Calculated properties

At the spin-polarized r2SCAN+rVV10 on geometries relaxed without spin level, a shorted capacitor of polar (Pca21) Hf0.5Zr0.5O2 (001) between Ti-ended TiN(111) electrodes (8 cation planes thick, ordered alloy, at -1% biaxial strain, rock-salt TiN strained to fit the film, abrupt single-domain model, polarization counted from cubic fluorite) (remark: the same calculation in r2SCAN+rVV10 missed its lab check; includes any change in the interface's bonding) shows a change in the interfacial barrier EC − EF on ferroelectric switching (P away from minus toward the electrode) of 0.10 eV.

According to r2SCAN+rVV10, a surface Mo atom (bonded to H and 10 Mo, and to C and Al of the adsorbate; 0.2 Å above the adsorbate-free surface's top heavy atom) beside intact adsorbed AlMe2(OiPr) on bare Mo(110) surface (coverage = 0.89/nm2) (remark: at best metastable, as a reacted form is lower) has a d(Mo–H) of 2.15 Å, a Mo-Mo bond length (min) of 2.70 Å, a length of the longest molybdenum–molybdenum bond of 3.22 Å, a d(Mo–C_ads) of 2.42 Å and a d(Mo–Al_ads) of 2.84 Å.

At the DFT-r2SCAN level, As interstitial migration in rutile germanium dioxide (path: the lowest for long-range travel along one line, charge +3) (remark: a rival form or path lies close; not checked against measurements) shows a lowest principal value of the elastic dipole difference, saddle point minus orientation-averaged ground state (positive = expansive) of -19.2 eV, a second-largest eigenvalue of the migration dipole tensor P_sad − ⟨Pgs⟩, ground state averaged over its orientations, positive sign for dilation of 0.5 eV and a max. principal value of the migration dipole tensor, transition state minus orientational average of the ground state (> 0 for expansion) of 16.1 eV.

At the HISS level, fluorine incorporated in place of oxygen in an amorphous In-Zn-O network (In-to-Zn ratio of 1 to 5) (remark: a learned potential made the glass; not checked against measurements; the sites that gave a value needn't be typical) shows a SD over sites of the energy of incorporation from ½F2 into an existing oxygen vacancy (charge 0 before, +1 after, Fermi level at the conduction band edge) of 0.18 eV and a SD over sites of the energy of incorporation from ½F2 into an existing oxygen vacancy (charge +2 before, +1 after, Fermi level at the conduction band edge) of 0.40 eV.

According to DD-r2SCAN, interstitial N (N_i) in 4H-silicon carbide (net magnetization 1 μB (q = +2), 0 μB (q = +1)) (remark: such values missed their lab check) has a vertical optical emission energy, conduction band to defect, charge +2 before capture of 2.70 eV and a vertical photoionization energy for hole emission from charge state +2 of 0.80 eV.

At the optB88-vdW//rev-vdW-DF2 level, atomic Br adlayer on Al-terminated Al3Ti(110) (surface cell area 1.4 nm²) (remark: not checked against measurements; the surface itself rearranges; may be far too high, as forms that rebuild the surface were set aside) shows a mean energy of formation per adsorbate from Br2(g) at 8.6 per nm² of -1.83 eV and a mean energy of formation per adsorbate from Br2(g) at 10.0 per nm² of -1.69 eV.

At the B2GP-PLYP-D3(BJ)//ωB97X-D3(BJ) level, the gas-phase dissociative ionization e⁻ + Ru(EtCp)Me(CO)2 → Ru(EtCp)(CO)2⁺ (rearranged) + CH3 + 2 e⁻ (remark: not checked against measurements) shows a 0 K thermochemical limit for the reaction of 9.03 eV.

According to HISS, an interstitial O2 molecule in amorphous Ga-Zn oxide (Ga:Zn = 1:5) (at a site beside a void where it rests at charge 0 as a triplet O2 molecule, with O bonded to Zn at 2.29 Å, and O bonded to Zn at 2.44 Å) (remark: a learned potential made the glass; not checked against measurements, and a related check on crystals missed; one site in one model; includes a lasting rearrangement of the glass) has a (0/-2) CTL below the CBM of 1.17 eV and a (-1/-2) CTL below the CBM of 1.05 eV.

At the r2SCAN+rVV10 level, the reaction C7H5O* + H2 → benzaldehyde + H* at a full inhibitor layer of benzaldehyde (bound by benzaldehyde → C7H5O* + ½ H2; 2.0 per nm²) on bare W(110) (1.48 nm² cell) (remark: this method missed its lab check on layers' densities and losses) shows an energy of the adsorbed products relative to the separated reactants of -1.20 eV, a reaction energy between isolated reactants and isolated products of 3.59 eV and an energy cost of desorbing the volatile by-product of 4.79 eV.

At the r2SCAN+rVV10 on rescaled r2SCAN geometries level, interstitial F (F_i) in platinum (space group #225) (ground-state site, F–Pt coordination number 4, fluorine uptake from HF with H2 evolution) (remark: not checked against measurements; run without spin, though r2SCAN would give the crystal moments) shows a solution energy without ZPE correction of 5.16 eV and a dissolution energy with r2SCAN zero-point correction of 5.11 eV.

According to B2GP-PLYP-D3(BJ)//ωB97X-D3(BJ), the gas-phase dissociative electron attachment e⁻ + TaCl4(NMe2) → TaCl4 + NMe2⁻ (remark: not checked against measurements) has a 0 K thermochemical limit for the reaction of 3.00 eV.

According to r2SCAN with half a core hole, an O atom (neighbours Zn at 1.93 Å (which has 4 O), In at 2.06 Å (6 O), In at 2.12 Å (5 O)) in amorphous InGaZnO4 (defect-free, quenched sample 2, 1 eV broadening, energy scale calibrated to ZnO's measured peak) (remark: such values missed their lab check; a learned potential made the glass) has an E_onset (O K-edge, σ = 0.25 Mb) of 531.08 eV, an intensity-weighted mean energy of the O K-edge absorption (528–548 eV) of 538.46 eV, a position of the 1st of 3 absorption peaks at the O K edge of 533.9 eV, an E_peak (O K-edge XAS, 2nd of 3 peaks) of 537.9 eV and an energy position of peak 3 of 3 in the O K-edge absorption spectrum of 546.3 eV.

At the r2SCAN-D4//PBE0-D3(BJ) level, the gas-phase reaction CH2Cl2 → CHCl2 + H shows a bond dissociation enthalpy at 298 K of 376.1 kJ mol⁻¹.

At the DFT-r2SCAN level, fluorine incorporated in place of oxygen in an amorphous In-Zn-O network (In-to-Zn ratio of 2 to 1) (EF = E_CBM, μ referenced to ½F2 and ½O2) (remark: a learned potential made the glass; not checked against measurements; only 8 of 16 sites gave a value; the sites that gave a value needn't be typical; some sites trap no further electrons; some of its traps are shallow in r2SCAN, and may ionise in a larger cell) shows a SD of E_form over sites (charge state -1) of 0.59 eV.

At the CCSD(T)//ωB97X-D3(BJ) level, BClBr⁻ formation by electron attachment to gas-phase BClBr2 with loss of a neutral bromine atom (remark: not checked against measurements) shows a 0 K thermochemical limit for the reaction of 2.62 eV.

At the ωB97M-V/SMD//B3LYP-D4 level, the second transition state in the aqueous cleavage of the In-Sb bond of In(OH)2(H2O)-SbH2 (a cluster model of InSb) by HCl (3 further explicit waters, etchant at 1 mol/L, its parts already together, a path on which the metal first binds the new group; at this point: 3 H transfers) shows a bond order (Wiberg) of the In–Sb linkage to the departing fragment of 0.78, an IAO atomic charge at the In centre of 1.23 e and an IAO-derived partial atomic charge on the Sb being displaced of 0.40 e.

At the r2SCAN+rVV10//rev-vdW-DF2 level, AlH3(N(CH3)3)* on Al-terminated Al3Ta(110) (remark: the same calculation in rev-vdW-DF2 missed its lab check on binding energies) shows an adsorption Gibbs free energy ΔG_ads(T, p) at T = 200 °C and p = 10 Pa, harmonic approximation of -0.48 eV, an adsorption Gibbs free energy ΔG_ads(T, p) at T = 300 °C and p = 10 Pa, harmonic approximation of -0.20 eV and an adsorption Gibbs free energy ΔG_ads(T, p) at T = 400 °C and p = 10 Pa, harmonic approximation of 0.07 eV.

At the r2SCAN+rVV10 level, a parallel bilayer of SnSe2 on HfSe2 with its upper layer shifted 1/6 of the cell's long diagonal from AbC CaB stacking (sites lettered from the bottom, anions in capitals, strained to a common lattice, AbC AbC is at 1/3) (remark: not checked against measurements) shows a relative stacking energy (AbC AbC taken as zero) of 50.35 meV per unit cell, a distance from the top atomic plane of the lower layer to the bottom atomic plane of the upper layer of 3.511 Å and a potential step (top vacuum minus bottom vacuum) of 39.5 mV.

According to r2SCAN ΔSCF on HSE06 geometries, a Zr atom (bonded to 7 O at 2.06 to 2.25 Å; 6.3 Å into the monoclinic ZrO2 from the interface) in a stack of m-ZrO2(001)/a-SiO2 heterostructure (remark: atoms' shifts narrowly missed their lab check; one small model of the interface) has a Zr 3d XPS chemical shift from the mean line in the interior of the monoclinic ZrO2 layer of -0.06 eV.

At the RPBE-D3//r2SCAN+rVV10 level, aniline adsorbed on β-Si3N4(0001) with 6.0 F and 6.0 NH per nm² (undissociated, 0.67 molecules/nm²) (remark: not checked against measurements) shows an Ead (negative values indicate attraction to the surface) of -0.60 eV.

At the PBE0-D3(BJ)//ωB97X-D3(BJ) level, the gas-phase dissociative ionization e⁻ + RuCp(allyl)(CO) → RuCp(allyl) + CO⁺ + 2 e⁻ (remark: not checked against measurements) shows a 0 K thermochemical limit for the reaction of 16.22 eV.

According to DFT-r2SCAN, GaN (wurtzite), Sc content 33.3% of cation sites (zero external stress, random alloy modelled by one Ga32Sc16N48 SQS) (remark: the same calculation in r2SCAN+rVV10 missed its lab check) has an εxx^∞ (x ⊥ c) of 5.73 and an ε∞ parallel to c of 5.91.

According to DFT-r2SCAN, vacancy-compensated Ni-doped Pca2₁ HfO2, Ni on 6.25% of cation sites and vacancies on 3.12% of O sites (stress-free, one SQS (Hf30Ni2O62), homogeneous switching, polar layers become spacers and spacers become polar) (remark: not checked against measurements) has a ΔE between final and initial polarization states, E_final − E_initial, with dopants kept on their original sites of 33.1 meV per formula unit and a Psp (half the switching charge along c) of 44.2 μC cm⁻².

At the RPBE ΔSCF on r2SCAN+rVV10 geometries level, a C atom (bonded to 2 H, C and Ga; one of 2 alike) of intact adsorbed GaEt3 on bare NiSi(010), in the setting Pnma, whose b is the shortest axis (coverage 0.89 per nm²) (remark: not checked against measurements; the thin slab distorts; the surface is metastable, as it has a lower form; partly dissociated, with a bond stretched by over 18%; at best metastable, as a reacted form is lower) shows a core-level C 1s binding-energy shift (relative to C bonded to 2 H, C and Ga in gaseous GaEt3, after adding the adsorbate-free surface's work function) of -1.45 eV.

According to r2SCAN-D4//ωB97X-D3(BJ), the gas-phase reaction Ti(N(CH3)2)4 + C6H5OH → Ti(OC6H5)(N(CH3)2)3 + HN(CH3)2 (second reactant: a molecular model of a phenolic hydroxyl; surface modeled: an oxidised carbon mask, or a resist) (remark: not checked against measurements) has a ΔH of reaction at 298 K of -77.2 kJ mol⁻¹.

At the a mean-field microkinetic model on rev-vdW-DF2 (worse than guessing on published processes) level, thermal ALD of Ir on Ir(211) from IrCp(CO)2, then O3 (doses: 10 Pa for 2 s then 100 Pa for 10 s, with 5 s purges) (remark: this model missed its lab check; every site acts as a step edge in the model; the precursor already loosens a ligand as it lands; the model has no sink for the precursor's carbon, so any that stays limits growth; saturation is unsure, as dense layers rebuild the surface; no growth of Ir, with solid IrO2 favoured; that may be false, as this functional puts deposition too far uphill) shows a net Ir loading per cycle at T = 100 °C of 0.00 atoms/nm² and a net Ir loading per cycle at T = 200 °C of 0.00 atoms/nm².

At the HSE06 on r2SCAN geometries level, an O atom (bonded to 2 In, 1 Ga and 1 Zn at 1.97 to 2.25 Å) in amorphous In-Ga-Zn oxide (In:Ga:Zn = 2:1:2) (defect-free, quenched sample 2) (remark: such values missed their lab check; a learned potential made the glass) shows a ¹⁷O C_Q of 2.85 MHz.

At the DFT-HSE06 level, interstitial H (H_i) in hafnon (hafnium silicate) (net magnetization 0 μB (q = +1), 1 μB (q = 0)) (remark: one charge is never the lowest (negative U); the carrier changes its orbital on the way; one vibration describes it poorly; such barriers missed their lab check, and real ones can be far lower) shows a classical h⁺ capture barrier (CCD curve crossing, q_initial = 0) of 0.52 eV.

At the DFT-PBEsol level, θ-CuAl2 (112)[1-10] STGB containing Si substituted for Cu (1.21 at/nm² of solute) (remark: not checked against measurements; may include another fault beside the boundary; a lower structure may exist; the solute's site lies off the boundary plane) shows a segregation energy relative to the equivalent site in bulk CuAl2 (negative if bound), most stable site of 0.20 eV.

According to transition-state theory on r2SCAN+rVV10, HfCl4 adsorbed on a full inhibitor layer of N,N-dimethylaniline (bound by PhNMe2 → C8H10N* + ½ H2; 1.9 per nm²), less one molecule per cell, on pristine Ru(0001) (1.57 nm² supercell) (remark: not checked against measurements; with estimated vibrations) has an Arrhenius desorption activation energy of the intact molecule at 250 °C of 3.25 eV, a log10 of the pre-exponential factor for molecular desorption in s⁻¹ at 250 °C of 17.6, a log10 of the molecular desorption rate constant in s⁻¹ at 150 °C of -21.1, a log10 of the molecular desorption rate constant in s⁻¹ at 250 °C of -13.7 and a log10 of the molecular desorption rate constant in s⁻¹ at 350 °C of -8.7.

At the PBEsol on HSE06 geometries level, the Hf–O complex (Hf_Si–O_i) in quartz (silica) (space group #154) (charge -1, spin 1/2, about C1 symmetry, nucleus: O with 2 Si at 1.59 to 1.61 Å, 2.61 Å from the atom with the most spin) shows an isotropic ¹⁷O HFCC of -12.9 MHz, a uniaxial hyperfine constant b of the oxygen-17 nucleus (A∥ = a + 2b) of -3.62 MHz, a ¹⁷O NQCC of -5.38 MHz and a spin-up minus spin-down electron count in the atom's Voronoi cell of 0.022 electrons.

At the DFT-HSE06 level, O interstitial in amorphous In-Ga-Zn-O (In:Ga:Zn = 4:1:1) (at a site where it rests at charge 0 as a peroxide ion, with O bonded to Ga at 1.89 Å, In at 2.26 Å, and O bonded to Zn at 1.98 Å, In at 2.21 Å, Ga at 2.21 Å) (remark: a learned potential made the glass; not checked against measurements, and a related check on crystals missed; a single hole may be bound too weakly; one site in one model; includes a lasting rearrangement of the glass) shows an effective Hubbard correlation energy U of the defect of 0.20 eV.